CuCrO4 (space group Cmcm), (011) surface by r2SCAN+U+rVV10 -> surface energy 0.63 J m⁻²
Al₃Ni₄Ge (space group Im3̄m, #229), (211) slab, spin-restricted by DFT (r2SCAN) -> surface energy 1.65 J m⁻²
Cr₂AgF₇ (space group P1̄, #2), (110) slab by DFT (r2SCAN) -> surface energy 0.72 J m⁻²
CoHfP (space group Pnma, #62), (112) slab, spin-restricted by DFT (r2SCAN) -> surface energy 2.20 J m⁻²
V₃AlO₆ (space group R3̄, #148), (0001) slab by DFT (r2SCAN) -> surface energy 1.44 J m⁻²
CoTcThSi₂ (space group I4̄m2, #119), (103) slab, spin-restricted by DFT (r2SCAN) -> surface energy 1.74 J m⁻²
PbPd₂Ac (space group Pmma, #51), (001) slab by DFT (r2SCAN) -> surface energy 0.46 J m⁻²
Ag3Ge5As4P2 (space group I-42m), (211) surface by DFT (r2SCAN) (remark: perhaps lowered by a distortion) -> surface energy 0.81 J m⁻²
Zn₇CuLi₂₄P₄ (space group P3m1, #156), (202̄1) slab by DFT (PBEsol) -> surface energy 0.77 J m⁻²
CaNi2Rh3 (space group P6/mmm), (21-30) surface, no spin by DFT (r2SCAN) -> surface energy 1.96 J m⁻²
SnNi₄Ge (space group Pmn2₁, #31), (103) slab, spin-restricted by DFT (r2SCAN) -> surface energy 1.33 J m⁻²
PtMgTe (space group F4̄3m, #216), (210) slab by r2SCAN+rVV10 -> surface energy 0.92 J m⁻²
W₂ZnSrNa₈N₈ (space group P1, #1), (101) slab by DFT (r2SCAN) (remark: perhaps lowered by a distortion) -> surface energy 0.49 J m⁻²
Ba₂Sr₃O₉ (space group C2, #5), (301̄) slab by DFT (r2SCAN) -> surface energy 0.57 J m⁻²
InBa₂As₂F (space group I4̄2d, #122), (101) slab by r2SCAN+rVV10 -> surface energy 0.63 J m⁻²
Ga₂CuLi₄AsS₈ (space group P4̄2m, #111), (211) slab by r2SCAN+rVV10 -> surface energy 0.70 J m⁻²